Simulation summary

perovskite SrZrO3 with 2 Y for Zr and 1 O vacancy in 8 formula units, lowest arrangement found, stress-free, space group Pm | r2SCAN+rVV10 (remark: not checked against measurements) | maximum deviation of oxygen from its ideal crystallographic position: 0.73 Å
a (111) superlattice of perovskite BaTiO3 and BaSnO3, 3 and 1 cation planes in turn, stress-free, space group C2 | r2SCAN+rVV10 (remark: not checked against measurements) | maximum deviation of oxygen from its ideal crystallographic position: 0.07 Å
perovskite-type SrZrO3 in which lanthanum replaces 1 of the strontium atoms and nitrogen replaces 1 of the oxygen atoms in 8 formula units, lowest in energy of the configurations tested, no applied stress, space group Pm | r2SCAN+rVV10 (remark: not checked against measurements) | maximum deviation of oxygen from its ideal crystallographic position: 0.52 Å | maximum deviation of nitrogen from its ideal crystallographic position: 0.55 Å